{"compound": "RbLuIn2I6", "space_group": "R3", "method": "MACE-MPA-0 (machine-learned potential)", "C44 [GPa]": 3.12, "VRH Poisson's ratio": 0.375, "isotropic aggregate VP [km s⁻¹]": 1.613, "polycrystalline shear wave velocity [km s⁻¹]": 0.722, "Debye temperature (elastic) [K]": 65.81}
{"compound": "Ni2SnIn", "space_group": "P4/mmm", "method": "SevenNet-l3i5 (machine-learned potential)", "C44 [GPa]": 9.90, "VRH Poisson's ratio": 0.465, "isotropic aggregate VP [km s⁻¹]": 3.505, "polycrystalline shear wave velocity [km s⁻¹]": 0.892, "Debye temperature (elastic) [K]": 120.5}
{"compound": "V₂Cu₃Ir₃", "space_group": "P6̄m2, No. 187", "method": "PET-MAD-S 1.6 (machine-learned potential)", "C44 [GPa]": 83.40, "VRH Poisson's ratio": 0.293, "isotropic aggregate VP [km s⁻¹]": 5.200, "polycrystalline shear wave velocity [km s⁻¹]": 2.814, "Debye temperature (elastic) [K]": 397.0}
{"compound": "Ru₂Ga₂Ge", "space_group": "P3̄m1, No. 164", "method": "MACE-MPA-0 (machine-learned potential)", "C44 [GPa]": 39.76, "VRH Poisson's ratio": 0.351, "isotropic aggregate VP [km s⁻¹]": 4.767, "polycrystalline shear wave velocity [km s⁻¹]": 2.284, "Debye temperature (elastic) [K]": 302.8}